| Compound | Case | Method | Remark | Result |
|---|---|---|---|---|
| tetragonal polymorph of Hf₀.₅Zr₀.₅O₂ (P42/nmc) with 12.5% of its cation sites taken by Lu and 12.5% by Ta | stress-free, one quasi-random Hf12Zr12Lu4Ta4O64 cell | r2SCAN+rVV10 | - | effective number of nearest neighbors of Lu 7.6; mean bond length around Lu 2.276 Å; effective number of nearest neighbors of Hf 6.8; mean bond length around Hf 2.145 Å; effective number of nearest neighbors of Zr 6.6; mean bond length around Zr 2.148 Å |
| tetragonal polymorph of ZrO₂ (P42/nmc) with 12.5% of its cation sites taken by Lu and 12.5% by Nb | stress-free, one quasi-random Zr24Lu4Nb4O64 cell | r2SCAN+rVV10 | - | effective number of nearest neighbors of Lu 7.7; mean bond length around Lu 2.278 Å; effective number of nearest neighbors of Zr 6.8; mean bond length around Zr 2.156 Å; effective number of nearest neighbors of Nb 4.3; mean bond length around Nb 1.913 Å |
| Lu-substituted m-phase ZrO₂ (P21/c) with a Lu cation fraction of 18.8% and a compensating O-vacancy fraction of 4.69% | stress-free, one quasi-random Zr26Lu6O61 cell | r2SCAN+rVV10 | the monoclinic phase is strongly distorted | effective number of nearest neighbors of Lu 6.3; mean bond length around Lu 2.221 Å; effective number of nearest neighbors of Zr 6.4; mean bond length around Zr 2.133 Å; effective number of nearest neighbors of O 3.4; mean bond length around O 2.149 Å |